compound & space group & system & functional & remark & result \\
\hline
bare Mo(110) & - & C atom (bonded to 2 H, C and Ru, and to 3 Mo of the surface) of intact adsorbed (2,4-dimethylpentadienyl)(ethylcyclopentadienyl)ruthenium, coverage 0.89 per nm² & PBEsol ΔSCF on r²SCAN+rVV10 geometries & its lab check passed, but had no case like this; partly dissociated, with a bond stretched by over 18% & carbon 1s electron binding energy below the Fermi level after calibration against a single experimental peak 285.07 eV \\
aqueous cleavage of the Hf-O bond of Hf(OH)3-OAl(OH)2(H2O) (a cluster model of doped or mixed HfO2) by F⁻ & - & 3 additional explicit H₂O, etchant at 1 mol L⁻¹, path starting with binding of the new group at the metal center & ωB97M-V/SMD//B3LYP-D4 & this method missed its lab check; includes the metal's uptake of water; the metal may hold too few waters; forms with a further bridge, which can be much lower, were left out & ΔE$_{elec}$ of the reactant complex vs. separated reactants -157.4 kJ/mol; electronic energy of the first saddle point (Hf–F bond formation) measured from the separated reactants -125.0 kJ/mol; electronic energy of the uncleaved intermediate with a new non-water group attached to the metal, relative to the sum of the isolated reactant energies -182.0 kJ/mol; E$_{el}$(TS2, Hf–O cleavage) − E$_{el}$(separated reactants) -131.5 kJ/mol; electronic energy of the product complex relative to the isolated reactants -172.2 kJ/mol \\
isolated neutral Sc–Ag atom pair & - & ΔE = E$_{pair}$ − ΣE_atom, lowest electronic state identified & scalar-relativistic LDA & not checked against measurements & interatomic potential at 0.6 Å 969.2 eV; interatomic potential at 0.7 Å 548.8 eV; interatomic potential at 0.8 Å 319.5 eV; interatomic potential at 0.9 Å 194.0 eV; interatomic potential at 1 Å 121.7 eV; interatomic potential at 1.1 Å 77.62 eV \\
gaseous Sb(OEt)2 & - & name: diethoxoantimony & binary-encounter-Bethe (BEB) theory on Hartree-Fock orbitals with an ωB97M-V threshold & not checked against measurements & 50 eV total electron ionisation (EI) cross-section 16.3 Å²; 70 eV total electron ionisation (EI) cross-section 17.5 Å²; 100 eV total electron ionisation (EI) cross-section 17.1 Å²; 200 eV total electron ionisation (EI) cross-section 13.8 Å²; 500 eV total electron ionisation (EI) cross-section 8.14 Å²; 1000 eV total electron ionisation (EI) cross-section 4.95 Å² \\
ZrCp(NMe2)3 adsorbed on α-cristobalite SiO2(101) with 4.9 single silanols per nm² & - & associative (non-dissociative) adsorption at 0.61 nm⁻² & RPBE-D3//r²SCAN+rVV10 & the same calculation in r2SCAN+rVV10 missed its lab check; at best metastable, as a reacted form is lower in r2SCAN+rVV10 & binding energy to the surface (negative if bound) -1.03 eV \\
gas-phase dissociative electron attachment e⁻ + ZnCl(hmds) → Zn(hmds)⁻ + Cl & - & hmds: bis(trimethylsilyl)amido & PBE0-D3(BJ)//ωB97X-D3(BJ) & not checked against measurements & reaction threshold energy from thermochemistry at 0 K 2.87 eV \\
a-Al$_{2}$O$_{3}$ slab with 7.2 surface OH per nm² & - & tetrakis(dimethylamido)hafnium adsorbed on a full inhibitor layer of aniline (bound by aniline + OH* → C6H6N* + H2O; 4.5 per nm²), simulation cell cross-section 1.11 nm² & ωB97M-V//r²SCAN+rVV10 & not checked against measurements; one patch of a glass that a learned potential made; the slab has a lower form & molecular adsorption energy (negative if bound) -0.82 eV \\
elemental ruthenium & P6$_{3}$/mmc, No. 194 & suspended (10$\bar{1}$0)-oriented film, 0.23 nm in thickness,, slab of 2 atomic layers cleaved to leave Ru 0.78 Å above the underlying plane on each face & PBEsol on rescaled r²SCAN geometries & not checked against measurements; the relaxation wasn't fully converged & per-atom excess energy E$_{exc}$ vs. bulk (0 K) 2.399 eV per atom; energy relative to bulk, normalised to the nominal surface area (T = 0 K) 3.37 J m⁻² \\
amorphous InGaZnO4 (cooled at 270 K/ps) & - & O atom (bonded to 2 In and 2 Zn; 2.47 Å from the defect) at interstitial H (charge -1; as H on metal; nearest metals Ga at 1.6 Å, Zn at 2.3 Å, Zn at 2.5 Å, In at 3.1 Å and Ga at 3.1 Å) & HSE06 on r²SCAN geometries & such values missed their lab check; a learned potential made the glass; usually not the lowest form at this charge & C_Q(¹⁷O) -2.03 MHz \\
bare (100) face of TiN & - & RuO4 adsorbed on a full inhibitor layer of CF3COOH (bound by CF3COOH → C2O2F3* + ½ H2; 5.6 per nm²), less one molecule per cell,, 10 Pa gas pressure, 1.78 nm² cell & transition-state theory on r²SCAN+rVV10 & not checked against measurements; with estimated vibrations & log10 θ$_{mol}$,eq (fractional, non-reactive) at 250 °C 0.0 \\
4H-carborundum & - & N at an interstitial site, 4H polytype, charge 0, spin 1/2, about Cs symmetry, nucleus: Si with 1 N at 1.71 Å and 3 C at 1.84 to 1.91 Å, 2.52 Å from the atom with the most spin, mean of 2 alike & r²SCAN on HSE06 geometries & the isotropic part lacks core polarization & Si-29 contact hyperfine constant -79.1 MHz; anisotropic HF interaction constant b for ²⁹Si (defined by A∥ = a + 2b) -4.40 MHz \\
P21/c Hf$_{0.5}$Zr$_{0.5}$O$_{2}$ co-doped with 12.5% Y and 6.25% Ge on the cation sublattice, charge-compensated by vacancies on 3.12% of O sites & - & stress-free, Hf$_{13}$Zr$_{13}$Y$_{4}$Ge$_{2}$O$_{62}$ SQS supercell, one configuration & DFT (PBEsol) & not checked against measurements & direction-averaged optical permittivity 4.93 \\